[PBEsol] Zr5N5O2 in C2/m, No. 12, neutral N vacancy (4-fold site), supercell size: 36 atoms, reference: pure elements: ΔE_f = 3.3 eV
[r2SCAN] BeNi2Si in P4/mmm: average DOS within approximately ±0.4 eV of the Fermi level = 0.432 states/eV per atom
[r2SCAN] RuCaO4 in I4_1/amd, No. 141, neutral interstitial H, 48-atom supercell: total spin magnetic moment of the cell = 1 μB, maximum site-projected spin moment = 0.892 μB
[HSE06] Ge3BiGaTe6 in Cm, No. 8, neutral Ge vacancy (site 2 of 3), 33-atom supercell: average DOS within approximately ±0.4 eV of the Fermi level = 0.257 states/eV per atom
[r2SCAN] Ni5Pt4 in C2/m, No. 12, (110) face, thickness t = 13.3 Å: mean distance to the closest neighbouring atom = 2.537 Å, z_max − z_min of the slab's atomic positions = 12.25 Å, minimum interatomic distance = 2.444 Å
[PBEsol] Ba4NiSbO8 in P2/m (remark: doubtful: it relaxed to a cell whose proportions differ from the given one's by over 8%): maximum site-projected spin moment = 0.721 μB
[PBEsol] ilmenite cobalt titanate: lattice constant a = 4.989 Å, c = 13.80 Å, ρ = 5.185 g/cm^3, mean distance to the closest neighbouring atom = 1.904 Å, minimum interatomic distance = 1.876 Å; vs experiment: a = 5.066, c = 13.918 Å (ilmenite type, 298 K, X-ray diffraction), density 5 g/cm³ (rhombohedral, 298 K)
[MACE-MPA-0 (machine-learned potential)] Rh12Ce4Si in Im-3m, No. 229, neutral antisite Rh on the Ce sublattice, supercell size: 34 atoms, reference: pure elements: ΔE_f = 4.0 eV
[HISS] GaMgNO in Pca2_1, No. 29, (100) face, thickness t = 8.4 Å: calculated E_g = 3.5 eV
[rev-vdW-DF2] Ca2Pd3Bi in R-3m: average DOS within approximately ±0.4 eV of the Fermi level = 0.461 states/eV per atom
[PBEsol] Ba2Ca2SbBiS in I4mm, No. 107: bulk modulus = 37 GPa
[PBEsol+DMFT] AlCuPt2 in P4/mmm, No. 123, Mn substituting for Cu, 25% Mn doping: long-time d-shell moment in the paramagnet (maximum over sites) = 3.773 μB, largest instantaneous d-shell moment m_inst = 3.901 μB
[HSE06+D3] InGa2Se3 in C2/m: mean atomic volume = 27 Å³ per atom
[PBEsol] AgMo5 in C2/m, No. 12: frequency of the lowest Γ-point optical mode (negative values denote imaginary frequencies) = 105.3 cm^-1
[SCAN+rVV10] AlGa4Pd in I4/mcm, No. 140, Cd substituting for Al, 12.5% Cd doping: average DOS within approximately ±0.4 eV of the Fermi level = 0.245 states/eV per atom
[r2SCAN] MnN (manganese mononitride) in I4/mmm, No. 139, P substituting for N, substitution level 1/16: energy of substitution = 2.5 eV
[HSE06] Zn2CdS3 in Cm, No. 8: calculated widest gap in the density of states around E_F = 2.776 eV, calculated electronic gap between occupied and empty levels = 2.776 eV
[PBEsol] Cs4MgP2 in R-3m: elastic stiffness coefficient c44 = 3.68 GPa, highest Γ-point phonon frequency of the simulation cell = 462.1 cm^-1, Hill-averaged Poisson ratio = 0.315, longitudinal wave speed c_L in a polycrystal = 2.480 km/s, transverse elastic wave velocity in the polycrystal = 1.288 km/s, Debye temperature (elastic) = 121.6 K
[HSE06] Zn3Hg2Mg2S7 in Cm, No. 8: lattice constant a = 28.50 Å, lattice constant b = 3.973 Å, c = 5.619 Å, ρ = 4.633 g/cm^3, mean distance to the closest neighbouring atom = 2.391 Å, lattice angle β of the conventional cell = 101.3 deg
[HISS] Mg3Cu8Zn in Cm, neutral Cu vacancy (site 5 of 6), 36-atom cell: average DOS within approximately ±0.4 eV of the Fermi level = 0.256 states/eV per atom
[r2SCAN] Ca3Sr3As4P2 in P-62m, No. 189: directionally averaged hole effective mass (harmonic mean) = 0.537 m_e, excess enthalpy over a mechanical mixture of P-62m Ca3As2P and P-62m Sr3As2P = 11.45 meV per atom
[r2SCAN] antifluorite sodium selenide in Fm-3m, No. 225, As substituting for Se, substitution level 1/8: lattice constant a = 6.792 Å, average distance from the dopant site to its 8 nearest neighbors = 2.976 Å, lattice volume change on a per-atom basis = 1.122 %
[PBEsol] Al4Zn3Sr2Si in P-4m2, No. 115, neutral Si interstitial, supercell size: 30 atoms, reference: pure elements: ΔE_f = 2.6 eV
[PET-OMat-S (machine-learned potential)] Ag5Se in P-62m, No. 189, (10-10) face, thickness t = 4.4 Å: surface energy σ = 0.8 J/m²